Relaxed structures from a DFT study of a neutral Pb atom on Si's site in clean Si(001)-2×1, with its top two layers of Ge

They can include metastable forms and reference structures, such as a clean host or a free molecule. Learned potentials proposed many of the starting structures, and made any amorphous part.

A slab (Ge32H32PbSi191), relaxed in r2SCAN+rVV10 with the first 64 atoms held:
256
Lattice="15.3748 0 0 0 15.3748 0 0 0 32.5" pbc="T T F"
H 1.133 1.922 6
H 2.711 1.922 6
H 4.977 1.922 6
H 6.554 1.922 6
H 8.82 1.922 6
H 10.398 1.922 6
H 12.664 1.922 6
H 14.242 1.922 6
H 1.133 5.766 6
H 2.711 5.766 6
H 4.977 5.766 6
H 6.554 5.766 6
H 8.82 5.766 6
H 10.398 5.766 6
H 12.664 5.766 6
H 14.242 5.766 6
H 1.133 9.609 6
H 2.711 9.609 6
H 4.977 9.609 6
H 6.554 9.609 6
H 8.82 9.609 6
H 10.398 9.609 6
H 12.664 9.609 6
H 14.242 9.609 6
H 1.133 13.453 6
H 2.711 13.453 6
H 4.977 13.453 6
H 6.554 13.453 6
H 8.82 13.453 6
H 10.398 13.453 6
H 12.664 13.453 6
H 14.242 13.453 6
Si 0 1.922 6.968
Si 3.844 1.922 6.968
Si 7.687 1.922 6.968
Si 11.531 1.922 6.968
Si 0 5.766 6.968
Si 3.844 5.766 6.968
Si 7.687 5.766 6.968
Si 11.531 5.766 6.968
Si 0 9.609 6.968
Si 3.844 9.609 6.968
Si 7.687 9.609 6.968
Si 11.531 9.609 6.968
Si 0 13.453 6.968
Si 3.844 13.453 6.968
Si 7.687 13.453 6.968
Si 11.531 13.453 6.968
Si 0 0 8.327
Si 3.844 0 8.327
Si 7.687 0 8.327
Si 11.531 0 8.327
Si 0 3.844 8.327
Si 3.844 3.844 8.327
Si 7.687 3.844 8.327
Si 11.531 3.844 8.327
Si 0 7.687 8.327
Si 3.844 7.687 8.327
Si 7.687 7.687 8.327
Si 11.531 7.687 8.327
Si 0 11.531 8.327
Si 3.844 11.531 8.327
Si 7.687 11.531 8.327
Si 11.531 11.531 8.327
Si 5.766 -0.001 9.688
Si 9.608 -0.001 9.683
Si 1.921 3.843 9.682
Si 5.766 3.843 9.688
Si 9.609 3.843 9.683
Si 13.454 3.843 9.687
Si 1.921 7.688 9.682
Si 5.765 7.688 9.688
Si 9.609 7.688 9.683
Si 13.454 7.688 9.687
Si 1.92 11.536 9.679
Si 5.766 11.532 9.688
Si 9.609 11.532 9.683
Si 13.455 11.536 9.684
Si 1.919 15.37 9.679
Si 13.455 15.37 9.684
Si 1.914 1.914 11.03
Si 5.765 1.92 11.049
Si 9.609 1.92 11.04
Si 13.461 1.915 11.04
Si 1.92 5.765 11.039
Si 5.764 5.765 11.048
Si 9.611 5.765 11.04
Si 13.455 5.765 11.047
Si 1.914 9.617 11.03
Si 5.765 9.611 11.049
Si 9.609 9.611 11.04
Si 13.461 9.616 11.04
Si 1.922 13.453 11.043
Si 9.609 13.453 11.043
Si 5.766 13.453 11.052
Si 13.453 13.453 11.051
Si 0.006 1.919 12.405
Si 3.827 1.908 12.388
Si 7.693 1.921 12.407
Si 11.538 1.908 12.388
Si 0.006 5.765 12.407
Si 3.836 5.765 12.402
Si 7.692 5.765 12.402
Si 11.529 5.766 12.402
Si 0.006 9.612 12.405
Si 3.827 9.624 12.388
Si 7.692 9.608 12.408
Si 11.538 9.624 12.388
Si 0.005 13.453 12.407
Si 3.839 13.454 12.408
Si 7.692 13.453 12.409
Si 11.525 13.453 12.408
Si 3.814 3.824 13.74
Si 11.54 3.825 13.74
Si 3.819 7.707 13.738
Si 11.544 7.707 13.739
Si 0.011 -0.001 13.768
Si 3.838 0 13.768
Si 7.698 0.001 13.771
Si 11.527 0 13.767
Si 0.007 3.841 13.766
Si 7.693 3.846 13.765
Si 0.012 7.689 13.766
Si 7.698 7.683 13.765
Si 0.005 11.532 13.768
Si 3.832 11.532 13.768
Si 7.692 11.53 13.77
Si 11.521 11.532 13.768
Si 1.926 0 15.147
Si 5.768 0.001 15.116
Si 9.613 0.001 15.147
Si 13.457 -0.001 15.112
Si 1.918 3.843 15.145
Si 5.736 3.816 15.074
Si 9.633 3.819 15.109
Si 13.453 3.842 15.11
Si 1.925 7.689 15.144
Si 5.741 7.711 15.074
Si 9.64 7.711 15.108
Si 13.458 7.689 15.109
Si 1.918 11.533 15.147
Si 5.762 11.53 15.114
Si 9.605 11.529 15.147
Si 13.45 11.533 15.112
Si 5.593 5.763 16.342
Si 9.779 5.765 16.393
Si 1.922 1.922 16.514
Si 5.763 1.923 16.473
Si 9.611 1.923 16.518
Si 13.455 1.921 16.464
Si 1.901 5.767 16.516
Si 13.478 5.766 16.465
Si 1.92 9.61 16.513
Si 5.759 9.607 16.468
Si 9.61 9.607 16.517
Si 13.454 9.61 16.464
Si 1.922 13.454 16.516
Si 5.766 13.453 16.471
Si 9.609 13.453 16.516
Si 13.453 13.454 16.469
Si 11.559 1.921 17.85
Si 11.557 9.615 17.849
Si 3.866 1.921 17.854
Si 7.663 1.874 17.86
Si 15.351 1.921 17.851
Si 3.827 5.763 17.854
Pb 7.661 5.764 17.87
Si 11.601 5.763 17.852
Si 15.352 5.771 17.856
Si 3.865 9.615 17.853
Si 7.658 9.649 17.854
Si 15.349 9.609 17.851
Si 3.869 13.45 17.855
Si 7.664 13.454 17.858
Si 11.555 13.451 17.853
Si 15.35 13.457 17.855
Si 3.867 -0.001 19.212
Si 11.553 0 19.209
Si 15.323 0.004 19.22
Si 3.901 3.839 19.22
Si 11.583 3.837 19.216
Si 15.354 3.843 19.209
Si 3.87 7.693 19.21
Si 11.55 7.693 19.205
Si 15.323 7.693 19.221
Si 3.894 11.532 19.222
Si 7.66 11.549 19.214
Si 11.58 11.531 19.218
Si 15.35 11.531 19.208
Si 7.635 15.351 19.229
Si 7.669 3.659 19.356
Si 7.628 7.868 19.358
Si 1.91 0.002 20.5
Si 1.937 3.842 20.497
Si 1.913 7.693 20.499
Si 9.621 7.718 20.541
Si 1.932 11.532 20.498
Si 9.62 11.523 20.499
Si 9.601 15.372 20.506
Si 13.427 0.004 20.648
Si 9.658 3.804 20.552
Si 13.476 3.845 20.648
Si 13.424 7.694 20.649
Si 13.473 11.532 20.647
Si 5.76 3.81 20.704
Si 5.71 7.721 20.705
Si 5.784 11.532 20.66
Si 5.737 15.372 20.662
Si 1.93 1.923 21.84
Si 1.924 5.767 21.827
Si 9.602 5.764 21.834
Si 1.928 9.614 21.84
Si 9.607 13.444 21.825
Si 1.918 13.454 21.832
Si 9.643 1.889 21.891
Si 9.64 9.628 21.879
Si 13.455 1.924 22.034
Si 5.768 5.766 22.044
Si 13.449 5.769 22.024
Si 13.448 9.615 22.036
Si 5.758 13.451 22.043
Si 13.445 13.455 22.023
Si 5.742 1.898 22.078
Si 5.743 9.634 22.08
Ge 0.056 1.783 23.373
Ge 7.741 1.773 23.398
Ge 3.772 2.044 23.416
Ge 11.517 2.064 23.434
Ge 3.784 5.635 23.378
Ge 11.473 5.653 23.368
Ge 0.053 5.899 23.363
Ge 7.745 5.899 23.385
Ge 0.053 9.471 23.37
Ge 7.745 9.477 23.393
Ge 3.771 9.77 23.418
Ge 11.502 9.78 23.424
Ge 3.776 13.321 23.386
Ge 11.467 13.335 23.361
Ge 0.043 13.585 23.364
Ge 7.746 13.584 23.372
Ge 10.577 0.015 24.239
Ge 0.965 3.843 24.213
Ge 8.659 3.837 24.219
Ge 2.864 7.693 24.22
Ge 10.569 7.713 24.223
Ge 0.955 11.532 24.219
Ge 8.666 11.534 24.234
Ge 2.838 15.366 24.236
Ge 3.325 3.856 25.076
Ge 11.024 3.879 25.072
Ge 0.496 7.682 25.056
Ge 8.202 7.686 25.072
Ge 3.307 11.554 25.094
Ge 11.036 11.579 25.093
Ge 0.47 15.365 25.062
Ge 8.199 15.358 25.079

A slab (Ge32H32PbSi191), relaxed in r2SCAN+rVV10 with the first 64 atoms held:
256
Lattice="15.3748 0 0 0 15.3748 0 0 0 32.5" pbc="T T F"
H 1.133 1.922 6
H 2.711 1.922 6
H 4.977 1.922 6
H 6.554 1.922 6
H 8.82 1.922 6
H 10.398 1.922 6
H 12.664 1.922 6
H 14.242 1.922 6
H 1.133 5.766 6
H 2.711 5.766 6
H 4.977 5.766 6
H 6.554 5.766 6
H 8.82 5.766 6
H 10.398 5.766 6
H 12.664 5.766 6
H 14.242 5.766 6
H 1.133 9.609 6
H 2.711 9.609 6
H 4.977 9.609 6
H 6.554 9.609 6
H 8.82 9.609 6
H 10.398 9.609 6
H 12.664 9.609 6
H 14.242 9.609 6
H 1.133 13.453 6
H 2.711 13.453 6
H 4.977 13.453 6
H 6.554 13.453 6
H 8.82 13.453 6
H 10.398 13.453 6
H 12.664 13.453 6
H 14.242 13.453 6
Si 0 1.922 6.968
Si 3.844 1.922 6.968
Si 7.687 1.922 6.968
Si 11.531 1.922 6.968
Si 0 5.766 6.968
Si 3.844 5.766 6.968
Si 7.687 5.766 6.968
Si 11.531 5.766 6.968
Si 0 9.609 6.968
Si 3.844 9.609 6.968
Si 7.687 9.609 6.968
Si 11.531 9.609 6.968
Si 0 13.453 6.968
Si 3.844 13.453 6.968
Si 7.687 13.453 6.968
Si 11.531 13.453 6.968
Si 0 0 8.327
Si 3.844 0 8.327
Si 7.687 0 8.327
Si 11.531 0 8.327
Si 0 3.844 8.327
Si 3.844 3.844 8.327
Si 7.687 3.844 8.327
Si 11.531 3.844 8.327
Si 0 7.687 8.327
Si 3.844 7.687 8.327
Si 7.687 7.687 8.327
Si 11.531 7.687 8.327
Si 0 11.531 8.327
Si 3.844 11.531 8.327
Si 7.687 11.531 8.327
Si 11.531 11.531 8.327
Si 1.922 0 9.685
Si 5.765 0 9.69
Si 9.61 0 9.685
Si 13.453 0 9.69
Si 1.922 3.844 9.686
Si 5.755 3.827 9.675
Si 9.62 3.827 9.67
Si 13.452 3.844 9.691
Si 1.922 7.687 9.687
Si 5.768 7.687 9.69
Si 9.607 7.687 9.685
Si 13.453 7.687 9.692
Si 1.922 11.531 9.686
Si 5.755 11.547 9.675
Si 9.62 11.547 9.67
Si 13.452 11.53 9.691
Si 1.921 1.922 11.045
Si 9.61 1.918 11.048
Si 5.742 5.741 11.024
Si 9.633 5.741 11.015
Si 1.922 5.765 11.048
Si 1.922 9.609 11.048
Si 5.742 9.633 11.023
Si 9.633 9.633 11.015
Si 1.921 13.453 11.045
Si 9.61 13.457 11.048
Si 5.765 1.918 11.056
Si 13.454 1.922 11.053
Si 13.452 5.766 11.057
Si 13.452 9.609 11.057
Si 5.765 13.457 11.057
Si 13.454 13.453 11.054
Si 7.692 5.597 12.296
Si 7.692 9.777 12.295
Si 0.005 1.921 12.412
Si 3.837 1.92 12.412
Si 7.692 1.897 12.416
Si 11.528 1.92 12.412
Si 0.005 5.766 12.415
Si 3.838 5.763 12.418
Si 11.526 5.763 12.418
Si 0.005 9.608 12.415
Si 3.838 9.613 12.417
Si 11.526 9.612 12.418
Si 0.005 13.453 12.412
Si 3.837 13.455 12.412
Si 7.693 13.477 12.416
Si 11.528 13.455 12.412
Si 0.005 0 13.774
Si 3.832 0.001 13.776
Si 7.692 0 13.782
Si 11.522 0 13.776
Si 0.011 3.842 13.775
Si 3.834 3.84 13.775
Si 7.699 3.799 13.777
Si 11.53 3.84 13.775
Si 0.005 7.687 13.777
Si 3.785 7.688 13.78
Pb 7.695 7.687 13.793
Si 11.565 7.688 13.782
Si 0.011 11.531 13.775
Si 3.834 11.535 13.776
Si 11.53 11.535 13.776
Si 7.698 11.575 13.777
Si 5.759 0 15.124
Si 13.451 0 15.121
Si 5.764 3.845 15.119
Si 13.459 3.843 15.123
Si 13.474 7.687 15.127
Si 5.764 11.53 15.119
Si 13.459 11.532 15.123
Si 1.917 0 15.154
Si 9.609 0 15.157
Si 1.923 3.843 15.156
Si 9.619 3.845 15.153
Si 1.893 7.687 15.161
Si 1.923 11.532 15.156
Si 9.619 11.53 15.153
Si 5.582 7.688 15.256
Si 9.786 7.687 15.293
Si 1.92 1.921 16.524
Si 5.762 1.924 16.477
Si 9.613 1.923 16.524
Si 13.454 1.921 16.477
Si 5.735 5.737 16.519
Si 1.92 5.762 16.529
Si 13.456 5.762 16.481
Si 1.92 9.613 16.528
Si 5.735 9.637 16.52
Si 13.456 9.613 16.481
Si 1.92 13.454 16.524
Si 5.762 13.451 16.477
Si 9.613 13.451 16.525
Si 13.454 13.454 16.477
Si 9.643 5.737 16.569
Si 9.643 9.638 16.569
Si 3.865 1.919 17.865
Si 7.663 1.925 17.858
Si 11.56 1.918 17.865
Si 15.35 1.923 17.864
Si 3.847 5.745 17.896
Si 11.58 5.744 17.897
Si 7.664 5.766 17.865
Si 15.35 5.759 17.867
Si 3.846 9.63 17.896
Si 7.664 9.609 17.865
Si 11.58 9.63 17.897
Si 15.351 9.616 17.867
Si 7.663 13.45 17.858
Si 3.865 13.455 17.865
Si 11.56 13.455 17.865
Si 15.35 13.452 17.863
Si 3.893 0 19.229
Si 7.665 0 19.214
Si 11.587 0 19.23
Si 15.352 0 19.22
Si 3.851 3.827 19.243
Si 7.636 3.843 19.227
Si 11.571 3.826 19.244
Si 15.322 3.84 19.235
Si 3.892 7.687 19.233
Si 7.666 7.687 19.222
Si 11.591 7.687 19.235
Si 15.352 7.688 19.219
Si 3.851 11.548 19.243
Si 7.636 11.532 19.227
Si 11.571 11.548 19.244
Si 15.322 11.536 19.234
Si 1.932 0.001 20.512
Si 9.622 -0.001 20.503
Si 1.898 3.835 20.527
Si 9.597 3.84 20.508
Si 1.932 7.689 20.511
Si 9.626 7.686 20.506
Si 1.898 11.543 20.527
Si 9.598 11.533 20.508
Si 5.79 0 20.657
Si 13.48 0 20.665
Si 5.742 3.841 20.661
Si 13.44 3.832 20.681
Si 5.788 7.688 20.66
Si 13.482 7.687 20.667
Si 5.742 11.534 20.661
Si 13.44 11.541 20.681
Si 9.608 1.918 21.843
Si 1.919 5.767 21.847
Si 9.611 5.764 21.841
Si 1.919 9.611 21.846
Si 9.611 9.609 21.839
Si 9.608 13.454 21.841
Si 1.915 1.915 21.857
Si 1.914 13.463 21.859
Si 5.767 1.92 22.04
Si 5.766 5.765 22.039
Si 13.458 5.765 22.048
Si 5.766 9.61 22.038
Si 13.458 9.61 22.048
Si 5.767 13.455 22.041
Si 13.461 1.913 22.057
Si 13.461 13.46 22.058
Ge 3.792 1.784 23.387
Ge 11.475 1.784 23.386
Ge 0.057 2.045 23.407
Ge 7.741 2.057 23.385
Ge 0.056 5.628 23.394
Ge 7.742 5.629 23.381
Ge 3.79 5.901 23.383
Ge 11.478 5.903 23.384
Ge 3.791 9.473 23.383
Ge 11.476 9.475 23.383
Ge 0.058 9.742 23.393
Ge 7.743 9.746 23.38
Ge 0.055 13.323 23.41
Ge 7.742 13.319 23.383
Ge 3.793 13.592 23.387
Ge 11.474 13.592 23.386
Ge 8.658 0.001 24.223
Ge 2.876 3.842 24.223
Ge 10.559 3.844 24.216
Ge 0.976 7.684 24.229
Ge 8.657 7.688 24.217
Ge 2.878 11.532 24.22
Ge 10.558 11.532 24.219
Ge 0.981 15.371 24.251
Ge 3.355 0 25.081
Ge 11.021 0 25.075
Ge 0.514 3.843 25.079
Ge 8.195 3.845 25.068
Ge 3.344 7.687 25.071
Ge 11.021 7.689 25.07
Ge 0.517 11.525 25.08
Ge 8.193 11.531 25.067

A slab (Ge32H32PbSi191), relaxed in r2SCAN+rVV10 with the first 64 atoms held:
256
Lattice="15.3748 0 0 0 15.3748 0 0 0 32.5" pbc="T T F"
H 1.133 1.922 6
H 2.711 1.922 6
H 4.977 1.922 6
H 6.554 1.922 6
H 8.82 1.922 6
H 10.398 1.922 6
H 12.664 1.922 6
H 14.242 1.922 6
H 1.133 5.766 6
H 2.711 5.766 6
H 4.977 5.766 6
H 6.554 5.766 6
H 8.82 5.766 6
H 10.398 5.766 6
H 12.664 5.766 6
H 14.242 5.766 6
H 1.133 9.609 6
H 2.711 9.609 6
H 4.977 9.609 6
H 6.554 9.609 6
H 8.82 9.609 6
H 10.398 9.609 6
H 12.664 9.609 6
H 14.242 9.609 6
H 1.133 13.453 6
H 2.711 13.453 6
H 4.977 13.453 6
H 6.554 13.453 6
H 8.82 13.453 6
H 10.398 13.453 6
H 12.664 13.453 6
H 14.242 13.453 6
Si 0 1.922 6.968
Si 3.844 1.922 6.968
Si 7.687 1.922 6.968
Si 11.531 1.922 6.968
Si 0 5.766 6.968
Si 3.844 5.766 6.968
Si 7.687 5.766 6.968
Si 11.531 5.766 6.968
Si 0 9.609 6.968
Si 3.844 9.609 6.968
Si 7.687 9.609 6.968
Si 11.531 9.609 6.968
Si 0 13.453 6.968
Si 3.844 13.453 6.968
Si 7.687 13.453 6.968
Si 11.531 13.453 6.968
Si 0 0 8.327
Si 3.844 0 8.327
Si 7.687 0 8.327
Si 11.531 0 8.327
Si 0 3.844 8.327
Si 3.844 3.844 8.327
Si 7.687 3.844 8.327
Si 11.531 3.844 8.327
Si 0 7.687 8.327
Si 3.844 7.687 8.327
Si 7.687 7.687 8.327
Si 11.531 7.687 8.327
Si 0 11.531 8.327
Si 3.844 11.531 8.327
Si 7.687 11.531 8.327
Si 11.531 11.531 8.327
Si 1.922 0 9.685
Si 5.764 0 9.69
Si 9.61 0 9.686
Si 13.453 0 9.69
Si 1.922 3.844 9.686
Si 5.755 3.827 9.675
Si 9.62 3.827 9.67
Si 13.453 3.844 9.691
Si 1.922 7.687 9.687
Si 5.768 7.687 9.69
Si 9.607 7.687 9.685
Si 13.452 7.687 9.692
Si 1.922 11.531 9.686
Si 5.755 11.547 9.675
Si 9.62 11.548 9.67
Si 13.453 11.53 9.691
Si 1.921 1.922 11.045
Si 9.61 1.918 11.048
Si 5.742 5.741 11.023
Si 9.633 5.741 11.015
Si 1.922 5.765 11.048
Si 1.922 9.609 11.048
Si 5.742 9.633 11.024
Si 9.633 9.634 11.015
Si 1.921 13.453 11.045
Si 9.61 13.457 11.048
Si 5.765 1.918 11.057
Si 13.454 1.922 11.054
Si 13.452 5.766 11.057
Si 13.452 9.609 11.057
Si 5.765 13.457 11.056
Si 13.454 13.453 11.053
Si 7.692 5.597 12.295
Si 7.692 9.777 12.295
Si 0.005 1.921 12.412
Si 3.837 1.921 12.412
Si 7.693 1.897 12.416
Si 11.527 1.921 12.412
Si 0.005 5.766 12.415
Si 3.838 5.763 12.417
Si 11.526 5.763 12.418
Si 0.005 9.608 12.415
Si 3.838 9.613 12.417
Si 11.525 9.612 12.418
Si 0.005 13.453 12.412
Si 3.837 13.455 12.412
Si 7.692 13.477 12.416
Si 11.528 13.455 12.412
Si 0.011 0 13.774
Si 3.837 0 13.775
Si 7.698 0 13.783
Si 11.527 0 13.775
Si 0.005 3.843 13.775
Si 3.829 3.84 13.776
Si 7.693 3.799 13.777
Si 11.525 3.84 13.776
Si 0.011 7.687 13.778
Si 3.792 7.688 13.779
Pb 7.704 7.687 13.793
Si 11.571 7.688 13.782
Si 0.005 11.531 13.775
Si 3.829 11.535 13.776
Si 11.525 11.535 13.776
Si 7.693 11.574 13.777
Si 5.766 0 15.123
Si 13.457 0 15.12
Si 5.757 3.845 15.12
Si 13.452 3.843 15.123
Si 13.481 7.688 15.127
Si 5.757 11.53 15.12
Si 13.452 11.532 15.123
Si 1.924 0 15.154
Si 9.616 0 15.157
Si 1.916 3.843 15.156
Si 9.611 3.845 15.153
Si 1.902 7.687 15.161
Si 1.916 11.532 15.156
Si 9.611 11.529 15.153
Si 5.591 7.688 15.254
Si 9.795 7.687 15.295
Si 1.921 1.921 16.524
Si 5.763 1.924 16.477
Si 9.613 1.923 16.525
Si 13.455 1.921 16.477
Si 5.734 5.739 16.519
Si 1.919 5.762 16.529
Si 13.456 5.762 16.481
Si 1.92 9.613 16.529
Si 5.734 9.636 16.519
Si 13.456 9.613 16.481
Si 1.92 13.454 16.524
Si 5.762 13.451 16.477
Si 9.613 13.451 16.524
Si 13.454 13.454 16.477
Si 9.642 5.736 16.57
Si 9.642 9.638 16.57
Si 3.865 1.924 17.864
Si 7.663 1.921 17.859
Si 11.56 1.923 17.865
Si 15.35 1.919 17.864
Si 3.846 5.741 17.897
Si 11.58 5.739 17.897
Si 7.663 5.771 17.865
Si 15.35 5.764 17.867
Si 3.847 9.634 17.897
Si 7.663 9.604 17.865
Si 11.58 9.635 17.898
Si 15.35 9.611 17.867
Si 3.865 13.451 17.864
Si 7.663 13.454 17.858
Si 11.56 13.451 17.865
Si 15.35 13.457 17.863
Si 3.864 0 19.219
Si 7.635 0 19.224
Si 11.557 -0.001 19.22
Si 15.322 0 19.23
Si 7.665 3.843 19.217
Si 15.352 3.84 19.224
Si 3.861 7.687 19.226
Si 7.635 7.687 19.232
Si 11.56 7.687 19.225
Si 15.322 7.687 19.229
Si 7.665 11.532 19.217
Si 15.351 11.536 19.224
Si 3.881 3.827 19.253
Si 11.601 3.826 19.254
Si 3.881 11.548 19.253
Si 11.601 11.549 19.254
Si 1.907 0.001 20.511
Si 9.596 0 20.504
Si 1.924 3.835 20.525
Si 9.623 3.841 20.507
Si 1.905 7.688 20.514
Si 9.599 7.687 20.507
Si 1.924 11.544 20.525
Si 9.623 11.534 20.507
Si 5.741 0 20.657
Si 13.431 -0.001 20.665
Si 5.79 3.841 20.662
Si 13.49 3.833 20.681
Si 5.739 7.687 20.661
Si 13.433 7.687 20.667
Si 5.79 11.534 20.662
Si 13.49 11.542 20.681
Si 9.607 1.92 21.841
Si 1.919 5.765 21.849
Si 9.611 5.764 21.84
Si 1.918 9.613 21.847
Si 9.61 9.61 21.839
Si 9.607 13.455 21.843
Si 1.913 1.916 21.857
Si 1.914 13.463 21.858
Si 5.766 1.92 22.041
Si 5.766 5.764 22.04
Si 13.457 5.765 22.048
Si 5.765 9.61 22.04
Si 13.457 9.609 22.048
Si 5.766 13.455 22.041
Si 13.461 1.913 22.058
Si 13.462 13.461 22.058
Ge 0.055 1.774 23.409
Ge 7.742 1.784 23.384
Ge 3.79 2.054 23.385
Ge 11.474 2.055 23.383
Ge 3.791 5.625 23.386
Ge 11.477 5.628 23.384
Ge 0.056 5.9 23.395
Ge 7.743 5.901 23.382
Ge 0.056 9.472 23.394
Ge 7.743 9.474 23.379
Ge 3.789 9.744 23.382
Ge 11.476 9.744 23.383
Ge 3.791 13.316 23.387
Ge 11.475 13.317 23.385
Ge 0.057 13.597 23.41
Ge 7.741 13.591 23.386
Ge 10.553 -0.001 24.221
Ge 0.971 3.84 24.229
Ge 8.659 3.844 24.22
Ge 2.877 7.684 24.22
Ge 10.558 7.686 24.219
Ge 0.973 11.531 24.23
Ge 8.658 11.532 24.219
Ge 2.88 15.372 24.234
Ge 0.521 -0.001 25.103
Ge 8.19 0.001 25.074
Ge 3.339 3.84 25.073
Ge 11.024 3.841 25.069
Ge 0.515 7.687 25.079
Ge 8.194 7.689 25.067
Ge 3.341 11.528 25.072
Ge 11.022 11.529 25.07
